Calculations on La,Al-codoped polar orthorhombic (Pca2_1) Hf₀.₅Zr₀.₅O₂ with La on 3.12% and Al on 3.12% of the cation sites and compensating vacancies on 1.56% of the O sites (stress-free, one quasi-random Hf15Zr15LaAlO63 cell, uniform polarization reversal with the polar and spacer layers swapping roles) with r2SCAN+rVV10 (remark: the band's highest image may be no saddle; another path to the same state is lower) yield a volume per cation at the transition state of 35.94 Å^3 and a calculated band gap (at the transition state) of 3.93 eV. With RPBE, we obtain for N migration in bulk fcc Rh (remark: the same calculation in r2SCAN missed its lab check) a migration barrier of the interstitial N of 1.13 eV. Calculations on Zn on the Si site at the Σ11 (113)[11̄0] symmetric tilt grain boundary of fluorite-structured CoSi₂ (1.07 solute atoms per nm²) with r2SCAN (remark: not checked against measurements) yield a most-stable-site segregation energy, bulk CoSi₂ same-site reference, negative when bound of -1.03 eV. With LC-ωPBE-D3(BJ)/SMD//B3LYP-D4, we obtain for the aqueous cleavage of the Si-O bond of Si(OH)2-O in the ring Si(OH)2O(Si(OH)2O)3 (a cluster model of SiO2) by H3PO4 (3 further explicit waters, etchant at 1 mol/L, associative path) (remark: this method missed its lab check; the change with temperature is unreliable) a per-bond log10 TST rate (rate in s⁻¹) for 1 M etchant at T = 80 °C of 2.5 and a per-bond log10 TST rate (rate in s⁻¹) for 1 M etchant at T = 160 °C of 2.2. With ωB97M-V//ωB97X-D3(BJ), we obtain for the gas-phase electron-impact dissociative ionization GeOI₂ + e⁻ → I⁺ + GeOI + 2e⁻ (remark: not checked against measurements) a thermodynamic threshold (T = 0 K) of 12.24 eV. Calculations on a Ga atom (bonded to 5 O at 1.84 to 2.07 Å) in low-density a-InGaZnO₄ model with ρ = 4.75 g·cm⁻³ (defect-free, quenched sample 5) with HSE06 on r2SCAN geometries (remark: such values missed their lab check; a learned potential made the glass) yield a ⁷¹Ga quadrupolar coupling constant C_Q of -10.3 MHz. With r2SCAN, we obtain for ZrNi₂Al₅ (I4/mmm) (remark: not checked against measurements) an electron-phonon interaction constant lambda of 0.206, a transport electron-phonon coupling constant λ_tr along a of 0.240, a λ_tr along the c axis of 0.197 and an Allen-Dynes logarithmic average phonon frequency of 23.3 meV. With r2SCAN on r2SCAN+rVV10 geometries, we obtain for a surface Si atom (bonded to 4 Ni and Si, and to Si of the adsorbate; 0.1 Å above the adsorbate-free surface's top heavy atom) beside reacted SiMe2Cl2 (split into C2H6ClSi (on Ni and Si) and Cl (on Si)) on bare Pnma-NiSi(010) (shortest cell edge along b) (coverage 0.89 per nm²) (remark: the thin slab distorts; the surface is metastable, as it has a lower form; other products may be lower) a ground-state q_Bader(Si) of 0.27 e and an atoms-in-molecules (AIM) charge on Si with the core vacancy present and its charge counted of -0.82 e. With ωB97M-V without VV10//ωB97X-D3(BJ), we obtain for gaseous Fe(CO)2(NO)2 (name: dicarbonyldinitrosyliron) (remark: not checked against measurements; spin-contaminated) an orientationally averaged static electronic polarizability of 14.5 Å^3. Calculations on the gas-phase dissociative electron attachment e⁻ + BMe2(SMe) → BMe(SMe)⁻ + CH3 with r2SCAN-D4//ωB97X-D3(BJ) (remark: not checked against measurements) yield a thermodynamic threshold (T = 0 K) of 3.69 eV. Calculations on SiMe3(OMe) adsorbed on bare θ-TaN(0001), ending in Ta (coverage 1.12 per nm², intact) with vdW-DF2 (remark: the same calculation in r2SCAN+rVV10 missed its lab check; the surface is metastable, as it has a lower form; at best metastable, as a reacted form is lower in r2SCAN+rVV10) yield a binding energy to the surface (negative if bound) of -0.50 eV. Calculations on fragmentation of a free PtS molecule into the Pt⁻ anion and atomic sulfur upon electron capture with ωB97M-V//ωB97X-D3(BJ) (remark: not checked against measurements; includes a large, rough spin-orbit shift) yield a thermodynamic threshold (T = 0 K) of 1.96 eV. Calculations on the reaction O-H* + MoO2Cl2 → O-MoO2Cl* + HCl at a full inhibitor layer of acetylacetone (enol) (bound by Hacac + OH* → C5H7O2* + H2O; 2.0 per nm²), less one molecule per cell, on amorphous TiO₂ film surface with an areal OH density of 4.1/nm² (1.46 nm² cell, gas at 10 Pa) with transition-state theory on optB88-vdW//r2SCAN+rVV10 (remark: not checked against measurements; from a constrained structure, not a true saddle; one patch of a glass that a learned potential made; with estimated vibrations) yield an Arrhenius activation energy for reaction from the adsorbed state (400 °C) of 0.63 eV, a log k (base 10, k in s⁻¹) for the surface reaction from the adsorbed state at 400 °C of 7.8 and a log10 of the reaction probability per impingement at T = 400 °C of -1.4. Calculations on silver interstitial in amorphous Na₂Si₂O₅ (charge +2, Fermi level at mid-gap, mean over cells' lowest sites) with HSE06 on r2SCAN geometries (remark: not checked against measurements; a learned potential made the glass) yield an incorporation energy relative to an isolated Ag atom of 1.20 eV. Calculations on an Al atom (in C2H6AlO3; bonded to 2 C and O, and to 2 O of the surface) of the adsorbed product of the step O-AlMe2* + O3 → O-AlMe(CH2-OOOH)* (earlier: AlMe3 monomer binds at O-H and loses Me as CH4) on surface-hydroxylated (0001) α-Al₂O₃ (areal density of bridging OH = 15.3 nm⁻²) (coverage 0.73 per nm²) with r2SCAN+rVV10 (remark: the product may have lower forms) yield a d_min(Al–C) of 1.99 Å, a maximum Al–C bond length of 2.04 Å, an Al-O bond distance of 2.13 Å, a shortest Al–O bond length to the surface of 1.79 Å, a longest Al–O bond length to the surface of 2.06 Å and a z − z(top heavy atom of the adsorbate-free surface) of 1.5 Å. Calculations on an isolated pair of neutral F and V atoms (lowest electronic state found, relative to the separate atoms) with scalar-relativistic MP2 (remark: not checked against measurements) yield a two-body interaction energy at 0.45 Å separation of 649.3 eV, a two-body interaction energy at 0.5 Å separation of 466.1 eV, a two-body interaction energy at 0.6 Å separation of 243.4 eV, a two-body interaction energy at 0.7 Å separation of 133.4 eV, a two-body interaction energy at 0.8 Å separation of 77.02 eV and a two-body interaction energy at 0.9 Å separation of 45.76 eV.